We ran DD-RSH-CAM on the point defect Zr_In in ZnIn2SnP4 [I-42m] (remark: further charges may be stable) and found that its charge-state transition level (0/+1) referenced to the VBM is 1.22 eV and its charge-state transition level (0/+1) under the CBM is 0.30 eV.
When F on O's site in CaZrGeO5 [P-1] (site 2i at 0.28 0.37 0.6) is calculated with HSE06, the charge-state transition level (-1/+1) referenced to the VBM is 3.99 eV and the charge-state transition level (-1/+1) under the CBM is 1.68 eV.
We ran r2SCAN with HSE06 band edges on the point defect S_As in icosahedral boron arsenide (B6As) and found that its charge-state transition level (0/+1) referenced to the VBM is 1.96 eV, its charge-state transition level (0/+1) under the CBM is 1.45 eV, its charge-state transition level (-1/0) referenced to the VBM is 3.04 eV and its charge-state transition level (-1/0) under the CBM is 0.36 eV.
We ran HSE06 on the point defect V_Mg in Mg3TeO6 (magnesium orthotellurate) [R-3] and found that its charge-state transition level (-2/-1) referenced to the VBM is 1.75 eV and its charge-state transition level (-2/-1) under the CBM is 3.35 eV.
When Mg on Al's site in Al2MoO6 [P42/mnm] is calculated with r2SCAN with HSE06 band edges (remark: further charges may be stable), the charge-state transition level (-1/0) referenced to the VBM is 0.46 eV and the charge-state transition level (-1/0) under the CBM is 1.75 eV.
We ran DD-RSH-CAM on C on As's site in CuGa3As2Te2 [P-4m2] and found that its charge-state transition level (-1/0) referenced to the VBM is 0.04 eV and its charge-state transition level (-1/0) under the CBM is 1.11 eV.
We ran r²SCAN on the S_O–W_Hf center in baddeleyite-type hafnia (remark: S_O–W_Hf(+8) may not be converged; S_O–W_Hf(+6) may not be converged; the host may rearrange around S_O–W_Hf(+6); the host may rearrange around S_O–W_Hf(+8); a level of S_O–W_Hf may be missing) and found that its charge-state transition level (+6/+8) referenced to the VBM is -0.09 eV.
When the point defect V_Ca in CaZn2As2 [P-3m1] is calculated with HSE06, the charge-state transition level (-1/0) referenced to the VBM is 0.01 eV, the charge-state transition level (-1/0) under the CBM is 1.27 eV, the charge-state transition level (-2/-1) referenced to the VBM is 0.06 eV and the charge-state transition level (-2/-1) under the CBM is 1.22 eV.